{"formula": "MnPd4CuNi3", "sg": "Fmm2", "xc": "PBEsol+DMFT", "largest lasting moment of a d shell in the paramagnet [μB]": 3.851, "largest instantaneous moment of a d shell [μB]": 3.960}
{"formula": "BaCaFeN2 (010) surface", "sg": "C2/m", "case": "thickness t = 9.9 Å", "xc": "r2SCAN meta-GGA", "remark": "not the ground state", "work function [eV]": 2.62}
{"formula": "SrTa2O6", "sg": "C2/m", "case": "(010) surface, 5.8 Å film", "xc": "HSEsol", "electron affinity [eV]": 2.07}
{"formula": "Pd4Ni2Si5Ge3", "sg": "Cm", "xc": "SG4", "remark": "doubtful: it includes the strain energy of another functional's geometry", "energy of mixing from Pd2NiGe4 and Pd2NiSi4 in the R-3m structure [meV/atom]": 5.429}
{"formula": "La2YIn3Se6", "sg": "C2/m", "xc": "PET-OMAD-S (machine-learned potential)", "volume [Å³/atom]": 29.1}
{"formula": "Ti2CrCo", "sg": "Fm-3m", "xc": "DFT (PBEsol)", "bulk modulus [GPa]": 184}
{"formula": "Ti3W2Zn (110) surface", "sg": "P4/mmm", "case": "thickness t = 4.5 Å", "xc": "DFT (PBEsol)", "work function [eV]": 4.55}
{"formula": "Sc4GaC2Bi", "sg": "P-6m2", "xc": "r2SCAN meta-GGA", "lattice constant a [Å]": 3.389, "lattice constant c [Å]": 14.49}
{"formula": "Mg3Y3PtPd2", "sg": "P31m", "case": "Zn incorporated on the Mg sublattice, 1-in-9 replacement", "xc": "HSE06 hybrid DFT", "density of states within about 0.4 eV of the Fermi level [states/eV per atom]": 0.591}
{"formula": "ZrAuGa (11-20) surface", "sg": "P6_3mc", "case": "thickness t = 8.7 Å", "xc": "DFT (PBEsol)", "surface energy [J/m2]": 1.91}
{"formula": "Ta3NiS6", "sg": "P6_322", "case": "Sn incorporated on the Ni sublattice, 1-in-4 replacement", "xc": "DFT (PBEsol)", "lattice constant a [Å]": 5.712, "lattice constant c [Å]": 12.38, "mean distance from the doped site to its 6 nearest neighbours [Å]": 2.822, "change in volume per atom [%]": 6.265}
{"formula": "Pd25Ge9", "sg": "P-3", "xc": "OFR2", "remark": "doubtful: it includes the strain energy of another functional's geometry", "formation energy [eV/atom]": -0.43}
{"formula": "CdGeP2 chalcopyrite", "case": "Nb incorporated on the Ge sublattice, 1-in-8 replacement", "measured": "undoped CdGeP2 (I-42d): band gap 1.8 eV", "xc": "HSE06 hybrid DFT", "calculated widest gap near the Fermi level [eV]": 0.838, "calculated gap between filled and empty levels [eV]": 0.838, "net spin moment of the cell [μB]": 1, "largest spin moment on one atom [μB]": 0.601}
{"formula": "RbKCl2", "sg": "Fm-3m", "case": "(110) surface, 8.1 Å film", "xc": "OFR2", "electron affinity [eV]": 1.02}
{"formula": "UPTe", "sg": "I4/mmm", "case": "neutral Te on the P site, 30-site supercell", "xc": "DFT-LDA", "density of states within about 0.4 eV of the Fermi level [states/eV per atom]": 2.120, "spin polarisation near the Fermi level [%]": 62.95, "net spin moment of the cell [μB]": 15.74, "largest spin moment on one atom [μB]": 1.491}
{"formula": "Ge3Si2C (11-20) surface", "sg": "P3m1", "case": "thickness t = 5.6 Å", "xc": "r2SCAN meta-GGA", "work function [eV]": 4.82}
{"formula": "Co4Pd3Ni3", "sg": "Cm", "case": "Fe substituting for Ni (next to 5 Co, 4 Ni and 3 Pd), 1 in 9", "xc": "PET-OMat-S (machine-learned potential)", "substitution energy [eV]": -0.24}
{"formula": "HfTiAu8Zn6", "sg": "Cmmm", "xc": "MACE-MPA-0 (machine-learned potential)", "shear modulus (Hill average) [GPa]": 22.55, "Young's modulus (Hill average) [GPa]": 63.22, "highest zone-centre vibration of the computed cell [cm⁻¹]": 166.4, "Poisson's ratio (Hill average)": 0.402, "longitudinal speed of sound in a polycrystal [km/s]": 3.180, "transverse speed of sound in a polycrystal [km/s]": 1.288}
{"formula": "Np2Rh2In", "sg": "P4/mbm", "xc": "DFT (PBEsol)", "magnetic moment [μB/atom]": 1.36}
{"formula": "CsTl2H3F6", "sg": "C2/m", "xc": "r2SCAN meta-GGA", "remark": "doubtful", "hole mass (harmonic mean over directions) [m_e]": 2.746}
{"formula": "Ca2Rh4InSb3", "sg": "P-4m2", "case": "neutral Sb-site vacancy (4-fold site), 30-site supercell", "xc": "r2SCAN meta-GGA", "mean outward shift of the defect site's first shell of neighbours [Å]": 0.048, "largest shift of a host atom [Å]": 0.222}
{"formula": "La2IrPd3Ga4", "sg": "P-4m2", "case": "neutral Pd interstitial, 30-site supercell", "xc": "r²SCAN-L", "density of states within about 0.4 eV of the Fermi level [states/eV per atom]": 0.576}
{"formula": "Cd3HgGe2Te8", "sg": "C2", "xc": "AM05", "electron effective mass [m_e]": 0.13}
{"formula": "Mg3Y3Pt2Al", "sg": "P31m", "case": "neutral Mg-on-Al antisite, 54-atom cell, from the pure elements", "xc": "r2SCAN meta-GGA", "formation energy [eV]": 0.80}
{"formula": "Hf4VN4", "sg": "I4/m", "xc": "DFT (PBEsol)", "bulk modulus [GPa]": 242}
{"formula": "MgCdS2 (11-20) surface", "sg": "R3m", "case": "thickness t = 8.1 Å", "xc": "HSE06 hybrid DFT", "mean distance to the nearest neighbour [Å]": 2.425, "distance between the film's outermost nuclei [Å]": 6.595, "shortest distance between two atoms [Å]": 2.357}
{"formula": "In5Ga2As7", "sg": "I-4m2", "xc": "HSEsol", "calculated widest gap near the Fermi level [eV]": 0.385, "calculated gap between filled and empty levels [eV]": 0.385}
{"formula": "Ta2W9Mo", "sg": "P-3m1", "case": "(10-10) surface, 7.8 Å film", "xc": "PET-MAD-S 1.6 (machine-learned potential)", "surface energy [J/m2]": 3.68}
{"formula": "CsRbMgSn", "sg": "Amm2", "case": "Sb substituting for Sn (site 1 of 2), 1 in 8", "xc": "DFT (PBEsol)", "remark": "doubtful", "substitution energy [eV]": -0.72}
{"formula": "Zr4CuAs", "sg": "P4/mcc", "case": "(101) surface, 4.1 Å film", "xc": "DFT (PBEsol)", "density of states within about 0.2 eV of the Fermi level [states/eV per atom]": 1.099}
{"formula": "Sn3Si4", "sg": "C2/m", "case": "neutral Sn interstitial, in the silicon-rich limit, using a cell of 42 atoms", "xc": "r2SCAN meta-GGA", "remark": "doubtful: the cell, or its vacuum, may be too small for this result", "formation energy [eV]": 3.09}
{"formula": "Rh2AsBi", "sg": "P2_1/c", "case": "neutral As on the Bi site, 32-site supercell", "xc": "r2SCAN meta-GGA", "density of states within about 0.4 eV of the Fermi level [states/eV per atom]": 0.523}